DFT results

Compound; System; Method; Remark; Result
Co(CO)3(NO)/NiAl(110), clean surface; coverage 1.08 per nm², intact; r²SCAN+rVV10; this method missed its lab check; adsorbate binding energy E_b (more negative = stronger binding) -2.42 eV
BuNH2 adsorbed on amorphous SiO2 with 4.1 F per nm²; coverage 0.69 per nm², intact; RPBE-D3//r²SCAN+rVV10; "not checked against measurements; distant slab atoms move, so it may depend on the cell's size; one small patch, and a learned potential made the glass; the surface is metastable, as it has a lower form"; adsorbate binding energy E_b (more negative = stronger binding) -0.70 eV
CH2CCH2 adsorbed on the Pt(111) surface; -; r²SCAN+rVV10//rev-vdW-DF2; the same calculation in rev-vdW-DF2 missed its lab check; "adsorption energy ΔE_ads (exothermic negative) -2.86 eV; formation energy ΔE_f with respect to gaseous CH4 and H2 2.34 eV"
AlMe3 adsorbed on bare amorphous HfO2; coverage 0.84 per nm², intact; r²SCAN+rVV10; "not checked against measurements; one small patch, and a learned potential made the glass; counts from the monomer, though the vapour can be largely dimers"; adsorbate binding energy E_b (more negative = stronger binding) -2.53 eV
dicobalt hexacarbonyl tert-butylacetylene adsorbed on Si(100)-(2×1), with one H on each dimer atom; coverage 0.42 per nm², intact; r²SCAN+rVV10; not checked against measurements; adsorbate binding energy E_b (more negative = stronger binding) -0.59 eV
CF2 adsorbed on Ge(100)-(2×1), with one Cl on each dimer atom; coverage 0.78 per nm², intact; RPBE-D3//r²SCAN+rVV10; "not checked against measurements; distant slab atoms move, so it may depend on the cell's size; at best metastable, as a reacted form is lower in r2SCAN+rVV10; a bond of the surface opens"; adsorbate binding energy E_b (more negative = stronger binding) -0.56 eV
Hf(MeCp)2Me(OMe) adsorbed on bare Mo(110); coverage 0.65 per nm², intact; rev-vdW-DF2; "the same calculation in r2SCAN+rVV10 missed its lab check; partly dissociated, with a bond stretched by over 18%; at best metastable, as a reacted form is lower in r2SCAN+rVV10"; adsorbate binding energy E_b (more negative = stronger binding) -1.95 eV
Ti(NEt2)4 adsorbed on bare C54-TiSi2(001); coverage 0.64 per nm², intact; optB88-vdW; "not checked against measurements; the thin slab distorts; the surface is metastable, as it has a lower form"; adsorbate binding energy E_b (more negative = stronger binding) -2.03 eV
SiH2Cl2/GaAs(110), clean surface; coverage 0.74 per nm², intact; ωB97M-V//r²SCAN+rVV10; "the same calculation in r2SCAN+rVV10 missed its lab check; at best metastable, as a reacted form is lower in r2SCAN+rVV10"; adsorbate binding energy E_b (more negative = stronger binding) -0.60 eV
Al(N(CH3)2)F2 on the Al-terminated RuAl(100) surface; -; RPBE//rev-vdW-DF2; the same calculation in rev-vdW-DF2 missed its lab check; "adsorption energy ΔE_ads (exothermic negative) -1.94 eV; energy of formation from Al(s), CH4(g), NH3(g), HF(g) and H2(g) -2.34 eV"
HCHO on NH-covered TiN(111) (θ = 1 ML NH, next-layer N sites); coverage 1.08 per nm², intact; rev-vdW-DF2; "not checked against measurements; an idealized termination"; adsorbate binding energy E_b (more negative = stronger binding) -0.23 eV
Pt(MeCp)Me3 adsorbed on a free monolayer of MoS2; coverage 0.72 per nm², intact; RPBE-D3//r²SCAN+rVV10; not checked against measurements; adsorbate binding energy E_b (more negative = stronger binding) -0.66 eV
CF3 adsorbed on hydroxylated α-Al2O3(0001), with 15.3 bridging OH per nm²; coverage 0.73 per nm², intact; r²SCAN+rVV10; not checked against measurements; adsorbate binding energy E_b (more negative = stronger binding) -0.32 eV
N2H4 adsorbed on the Ru(0001) surface; -; r²SCAN+rVV10//rev-vdW-DF2; the same calculation in rev-vdW-DF2 missed its lab check; "adsorption energy ΔE_ads (exothermic negative) -1.91 eV; formation energy ΔE_f with respect to gaseous NH3 and H2 0.14 eV"
Al(CH3CH(CH2)CH3)3 adsorbed on Al-terminated θ-CuAl2(001) precovered with 21.9 Cu per nm²; 1.83 nm² cell; r²SCAN+rVV10//rev-vdW-DF2; "the same calculation in rev-vdW-DF2 missed its lab check on clean surfaces; the layer has a lower arrangement that the search missed; the layer is metastable"; adsorption energy ΔE_ads (exothermic negative) -2.85 eV
C2H2 on tetragonal WSi2(112) with Si termination; -; optB88-vdW//rev-vdW-DF2; the same calculation in rev-vdW-DF2 missed its lab check; "adsorption energy ΔE_ads (exothermic negative) -2.17 eV; formation energy ΔE_f with respect to gaseous CH4 and H2 2.26 eV"